DFT results

Calculations on Ag on C's site in 4H-SiC (P63mc) (4H polytype, hexagonal (h) C site, charge +3, no free-carrier scattering, 1e20 defects/cm³) with HSE06 (partly with r2SCAN force constants) + T-matrix and Boltzmann transport (remark: the same calculation in r2SCAN missed its lab check on dopants that give free carriers; the defect's scattering is probably a little low; from a small supercell, whose images affect the defect strongly) yield a lattice thermal conductivity at 300 K (perpendicular to c) of 154 W/(m K) and a lattice thermal conductivity at 300 K (along c) of 144 W/(m K). With r2SCAN + T-matrix and Boltzmann transport, we obtain for Fe on Al's site in α-Al2O3 (R-3c) (neutral, 5 unpaired electrons, 1e20 defects/cm³) (remark: this method missed its lab check; leaves out scattering by the defect's spin or reorientation) a lattice thermal conductivity at 300 K (perpendicular to c) of 34.3 W/(m K) and a lattice thermal conductivity at 300 K (along c) of 35.2 W/(m K). Calculations on Cl on N's site in wurtzite GaN (P63mc) (charge +2, no free-carrier scattering, 1e20 defects/cm³) with HSE06 (partly with r2SCAN force constants) + T-matrix and Boltzmann transport (remark: the same calculation in r2SCAN missed its lab check on dopants that give free carriers; the defect's scattering is probably a little low) yield a lattice thermal conductivity at 300 K (perpendicular to c) of 125 W/(m K) and a lattice thermal conductivity at 300 K (along c) of 119 W/(m K). With PBEsol (partly with r2SCAN force constants) + T-matrix and Boltzmann transport, we obtain for La_B in c-boron nitride (electrically neutral, 1x10^20 defects/cc) (remark: the same calculation in r2SCAN missed its lab check; from a small supercell, whose images affect the defect strongly) a lattice thermal conductivity at 300 K (free paths limited by boundaries to 20 nm) of 53.8 W/(m K), a lattice thermal conductivity at 300 K (free paths limited by boundaries to 100 nm) of 122 W/(m K) and a lattice thermal conductivity at 300 K (free paths limited by boundaries to 1000 nm) of 191 W/(m K). Calculations on Zn_C in cubic diamond (carbon) (net charge -2 per defect, number density 1 x 10^20/cm^3, scattering by free charge carriers excluded) with HSE06 (partly with r2SCAN force constants) + T-matrix and Boltzmann transport (remark: the same calculation in r2SCAN missed its lab check on dopants that give free carriers; from a small supercell, whose images affect the defect strongly) yield a lattice thermal conductivity at 300 K (free paths limited by boundaries to 20 nm) of 63.3 W/(m K), a lattice thermal conductivity at 300 K (free paths limited by boundaries to 100 nm) of 169 W/(m K) and a lattice thermal conductivity at 300 K (free paths limited by boundaries to 1000 nm) of 319 W/(m K). With HSE06 (partly with r2SCAN force constants) + T-matrix and Boltzmann transport, we obtain for Fe_In in ZnInGaO4 (indium gallium zinc oxide) (R3m) (direction-averaged, ordered cell, neutral charge state, unpaired electrons: 5) (remark: the same calculation in r2SCAN missed its lab check; leaves out scattering by the defect's spin or reorientation; the real, disordered material conducts heat much less well) a lattice thermal conductivity at 300 K (1e17 defects/cm³) of 25.4 W/(m K), a lattice thermal conductivity at 300 K (1e18 defects/cm³) of 25.4 W/(m K), a lattice thermal conductivity at 300 K (1e19 defects/cm³) of 25.2 W/(m K), a lattice thermal conductivity at 300 K (1e20 defects/cm³) of 24.1 W/(m K) and a lattice thermal conductivity at 300 K (1e21 defects/cm³) of 18.7 W/(m K). With r2SCAN + T-matrix and Boltzmann transport, we obtain for Cu_i in zinc blende boron phosphide (defect charge +1, carrier-phonon scattering not included) (remark: this method missed its lab check on dopants that give free carriers) a lattice thermal conductivity at 300 K (1e17 defects/cm³) of 468 W/(m K), a lattice thermal conductivity at 300 K (1e18 defects/cm³) of 439 W/(m K), a lattice thermal conductivity at 300 K (1e19 defects/cm³) of 353 W/(m K), a lattice thermal conductivity at 300 K (1e20 defects/cm³) of 188 W/(m K) and a lattice thermal conductivity at 300 K (1e21 defects/cm³) of 58.7 W/(m K). With r2SCAN + T-matrix and Boltzmann transport, we obtain for Sn_Ga in cubic gallium antimonide (net charge +1 per defect, number density 1 x 10^20/cm^3, scattering by free charge carriers excluded) (remark: this method missed its lab check on dopants that give free carriers; the defect's scattering is probably a little low) a lattice thermal conductivity at 300 K (with only the defect's force-constant change) of 33.7 W/(m K). With HSE06 (partly with r2SCAN force constants) + T-matrix and Boltzmann transport, we obtain for Ca on Si's site in beta-Si3N4 (P63/m) (charge -2, no free-carrier scattering, averaged over directions) (remark: the same calculation in r2SCAN missed its lab check on dopants that give free carriers; the defect's scattering is probably a little low; rough, as it's largely extrapolated to long waves; this method makes the pure crystal's conductivity far too high) a lattice thermal conductivity at 300 K (1e21 defects/cm³) of 18.5 W/(m K). Calculations on As_Ga in alpha-gallium(III) oxide (+2 charge state, 1 × 10²⁰ defects per cm³, excluding scattering by free carriers, isotropic average) with r2SCAN + T-matrix and Boltzmann transport (remark: this method missed its lab check on dopants that give free carriers; the defect's scattering is probably a little low) yield a lattice thermal conductivity at 300 K (free paths limited by boundaries to 20 nm) of 5.63 W/(m K), a lattice thermal conductivity at 300 K (free paths limited by boundaries to 100 nm) of 8.68 W/(m K) and a lattice thermal conductivity at 300 K (free paths limited by boundaries to 1000 nm) of 12.9 W/(m K). Calculations on interstitial H in rutile SnO2 (P42/mnm) (charge +1, no free-carrier scattering, averaged over directions) with r2SCAN + T-matrix and Boltzmann transport (remark: this method missed its lab check on dopants that give free carriers; the defect's scattering is probably a little low) yield a lattice thermal conductivity at 300 K (1e17 defects/cm³) of 47.1 W/(m K), a lattice thermal conductivity at 300 K (1e18 defects/cm³) of 47.1 W/(m K), a lattice thermal conductivity at 300 K (1e19 defects/cm³) of 46.5 W/(m K), a lattice thermal conductivity at 300 K (1e20 defects/cm³) of 41.9 W/(m K) and a lattice thermal conductivity at 300 K (1e21 defects/cm³) of 25.8 W/(m K). Calculations on La on In's site in bixbyite In2O3 (Ia-3) (C2-symmetric In site, neutral, 1e20 defects/cm³) with HSE06 (partly with r2SCAN force constants) + T-matrix and Boltzmann transport (remark: the same calculation in r2SCAN missed its lab check) yield a lattice thermal conductivity at 300 K (free paths limited by boundaries to 20 nm) of 3.53 W/(m K), a lattice thermal conductivity at 300 K (free paths limited by boundaries to 100 nm) of 5.61 W/(m K) and a lattice thermal conductivity at 300 K (free paths limited by boundaries to 1000 nm) of 9.21 W/(m K). Calculations on Cd_Zn in wurtzite zinc oxide (direction-averaged, at a neutral defect density of 1e20 cm^-3) with HSE06 (partly with r2SCAN force constants) + T-matrix and Boltzmann transport (remark: the same calculation in r2SCAN missed its lab check) yield a lattice thermal conductivity at 300 K (free paths limited by boundaries to 20 nm) of 9.70 W/(m K), a lattice thermal conductivity at 300 K (free paths limited by boundaries to 100 nm) of 17.6 W/(m K) and a lattice thermal conductivity at 300 K (free paths limited by boundaries to 1000 nm) of 27.6 W/(m K). Calculations on Cu on Al's site in zinc-blende AlAs (F-43m) (charge -2, no free-carrier scattering, 1e20 defects/cm³) with r2SCAN + T-matrix and Boltzmann transport (remark: this method missed its lab check on dopants that give free carriers; the defect's scattering is probably a little low) yield a lattice thermal conductivity at 300 K (free paths limited by boundaries to 20 nm) of 6.87 W/(m K), a lattice thermal conductivity at 300 K (free paths limited by boundaries to 100 nm) of 14.6 W/(m K) and a lattice thermal conductivity at 300 K (free paths limited by boundaries to 1000 nm) of 27.3 W/(m K). Calculations on Y_Ga in zinc blende gallium arsenide (electrically neutral, 1x10^20 defects/cc) with r2SCAN + T-matrix and Boltzmann transport (remark: this method missed its lab check) yield a lattice thermal conductivity at 300 K (free paths limited by boundaries to 20 nm) of 5.55 W/(m K), a lattice thermal conductivity at 300 K (free paths limited by boundaries to 100 nm) of 10.2 W/(m K) and a lattice thermal conductivity at 300 K (free paths limited by boundaries to 1000 nm) of 15.6 W/(m K). Calculations on O_As in cubic boron arsenide (F-43m) (q = +1, O relaxed off-site, no electron–phonon scattering, defect density 1e20 cm⁻³) with r2SCAN + T-matrix and Boltzmann transport (remark: this method missed its lab check on dopants that give free carriers) yield a lattice thermal conductivity at 300 K (free paths limited by boundaries to 20 nm) of 15.5 W/(m K), a lattice thermal conductivity at 300 K (free paths limited by boundaries to 100 nm) of 32.6 W/(m K) and a lattice thermal conductivity at 300 K (free paths limited by boundaries to 1000 nm) of 53.6 W/(m K).